| Formula | Symmetry | System | Functional | Remark | Result |
|---|---|---|---|---|---|
| Cu3Al | I4/mmm | on the lattice of Co3Al | PBEsol | - | DOS within ~0.2 eV of EF 0.251 states/eV per atom; mean Fermi velocity ⟨vF⟩ 12.06 10⁵ m/s |
| GaScSeTe₂ | R-3m, #166 | - | optB88-vdW | - | DOS within ~0.2 eV of EF 0.343 states/eV per atom |
| Mo₂Mn₃Si | R-3m, #166 | - | r2SCAN+rVV10 | - | DOS within ~0.2 eV of EF 0.671 states/eV per atom; spin polarisation in the vicinity of the Fermi level 60.61 %; largest local magnetic moment (spin contribution) 1.837 μB |
| LaRuIrGa₂ | I-4m2, #119 | - | r2SCAN+SOC | - | DOS within ~0.2 eV of EF 0.372 states/eV per atom |
| Ta₄SbC₂As | P-6m2, #187 | - | rev-vdW-DF2 | - | DOS within ~0.2 eV of EF 0.395 states/eV per atom |
| TaAl₅ | P4/mmm, #123 | - | r2SCAN | - | DOS within ~0.2 eV of EF 0.543 states/eV per atom; Drude ħω_p (rms average over x, y and z) 7.199 eV; basal-plane Drude plasma energy ħω_p 7.529 eV; free-carrier plasma energy in the c direction 6.487 eV; product of resistivity and electron mean free path, averaged over directions 8.216 10⁻¹⁶ Ω m²; bulk resistivity × MFP, basal plane 7.808 10⁻¹⁶ Ω m² |
| LaPt2Au | P4/mmm | - | r2SCAN+D3(BJ)-ATM+SOC | - | DOS within ~0.2 eV of EF 0.331 states/eV per atom; mean Fermi velocity ⟨vF⟩ 3.702 10⁵ m/s |
| WPt2Cu | P4/mmm | - | PBEsol | - | DOS within ~0.2 eV of EF 0.460 states/eV per atom; mean Fermi velocity ⟨vF⟩ 5.509 10⁵ m/s; Voigt–Reuss–Hill shear modulus 120.3 GPa; polycrystalline Young's modulus (Hill) 312.3 GPa; elastic stiffness constant C11 462.9 GPa; elastic stiffness constant C12 123.7 GPa |
| Pd₅AgS | P4/mmm, #123 | - | HISS | doubtful | DOS within ~0.2 eV of EF 0.317 states/eV per atom |
| rock-salt ZrS | Fm-3m, #225 | - | MS0 | - | DOS within ~0.2 eV of EF 0.648 states/eV per atom; mean Fermi velocity ⟨vF⟩ 8.323 10⁵ m/s |
| LaPt₂Cd₂ | I4/mmm, #139 | - | HSE06 | - | DOS within ~0.2 eV of EF 0.436 states/eV per atom |
| La₄PtIn₃ | Pmm2, #25 | same cell size and shape as La₄NiIn₃ | PBEsol | - | DOS within ~0.2 eV of EF 0.957 states/eV per atom |
| Ti3InO | Cmmm | - | PBEsol | - | DOS within ~0.2 eV of EF 0.719 states/eV per atom; Voigt–Reuss–Hill shear modulus 52.57 GPa; polycrystalline Young's modulus (Hill) 139.9 GPa; Hill-averaged Poisson ratio 0.331; polycrystalline P-wave velocity 5.816 km s⁻¹; speed of sound (shear waves, polycrystal) 2.925 km s⁻¹ |
| ScPd2Cu | P4/mmm | - | HSE06 | - | DOS within ~0.2 eV of EF 0.264 states/eV per atom; mean Fermi velocity ⟨vF⟩ 4.099 10⁵ m/s |
| NbZn2Al | P4/mmm | - | HSE06 | - | DOS within ~0.2 eV of EF 0.181 states/eV per atom; mean Fermi velocity ⟨vF⟩ 8.525 10⁵ m/s; Voigt–Reuss–Hill shear modulus 91.83 GPa; polycrystalline Young's modulus (Hill) 223.4 GPa; elastic stiffness constant C11 247.3 GPa; elastic stiffness constant C12 75.56 GPa |
| rutile MoO₂ | P4₂/mnm, #136 | - | r2SCAN+SOC | - | DOS within ~0.2 eV of EF 0.204 states/eV per atom; largest local magnetic moment (spin contribution) 1.855 μB; max. abs. orbital moment on a single atom 0.062 μB |
| Heusler MgNi₂In | - | - | TM | - | DOS within ~0.2 eV of EF 0.607 states/eV per atom; mean Fermi velocity ⟨vF⟩ 5.575 10⁵ m/s |
| Co₂Pt₂CuAl | P4mm, #99 | - | optB86b-vdW | - | DOS within ~0.2 eV of EF 0.845 states/eV per atom; spin polarisation in the vicinity of the Fermi level -44.73 %; largest local magnetic moment (spin contribution) 1.894 μB |
| Ca₂Au₃Ga | Pmm2, #25 | - | optB86b-vdW | doubtful | DOS within ~0.2 eV of EF 0.495 states/eV per atom |
| VWAl | Cmcm | - | r2SCAN+SOC | - | DOS within ~0.2 eV of EF 0.405 states/eV per atom |
| Zr₂Si | I4/mcm, #140 | - | AM05 | - | DOS within ~0.2 eV of EF 0.540 states/eV per atom |
| LuCoIrGe₂ | I-4m2, #119 | ε_biax = +1.5% in the (001) plane, all other strains zero | PBEsol | - | DOS within ~0.2 eV of EF 0.495 states/eV per atom; energy relative to the unstrained structure 7.754 meV per atom; average in-plane stress (tensile positive) 4.905 GPa |
| ScZrZn₄Ga₂ | P-6m2, #187 | - | r2SCAN+SOC | - | DOS within ~0.2 eV of EF 0.481 states/eV per atom |
| CaCuSi₂ | P6₃/mmc, #194 | - | HSE06 | doubtful: the k-mesh, or the interpolation on it, may be too coarse | DOS within ~0.2 eV of EF 0.222 states/eV per atom |
| A15 Mo₃Ir | - | -2% [111] uniaxial strain | HSE12 | - | DOS within ~0.2 eV of EF 0.705 states/eV per atom; energy relative to the unstrained structure 5.400 meV per atom; σ (uniaxial, tension positive) -5.545 GPa |
| NbRuO₄ | Cmmm, #65 | - | PBEsol+SOC | - | DOS within ~0.2 eV of EF 0.677 states/eV per atom |
| Al3Sc2Au2Zn | P-4m2 | - | HSE06 | - | DOS within ~0.2 eV of EF 0.302 states/eV per atom |
| MgPd₄Zn₂Ga | P4/mmm, #123 | - | r2SCAN | - | DOS within ~0.2 eV of EF 0.285 states/eV per atom |
| SiW | P4/nmm | - | rSCAN | - | DOS within ~0.2 eV of EF 0.227 states/eV per atom; mean Fermi velocity ⟨vF⟩ 4.968 10⁵ m/s |
| Sr₂Ir₂AlSi | P4mm, #99 | (001) in-plane biaxial strain of -3% | TM | - | DOS within ~0.2 eV of EF 0.663 states/eV per atom; energy relative to the unstrained structure 24.69 meV per atom; average in-plane stress (tensile positive) -5.394 GPa |
| NbAu₅ | Cmmm, #65 | -2.4% [001] uniaxial strain | r2SCAN | - | DOS within ~0.2 eV of EF 0.768 states/eV per atom; energy relative to the unstrained structure 1.196 meV per atom; σ (uniaxial, tension positive) -1.086 GPa |
| Ba₂AuCu | R3m, #160 | +2.4% [1-100] uniaxial strain | PBEsol | - | DOS within ~0.2 eV of EF 0.672 states/eV per atom; mean Fermi velocity ⟨vF⟩ 3.492 10⁵ m/s; energy relative to the unstrained structure 2.318 meV per atom; σ (uniaxial, tension positive) 0.855 GPa |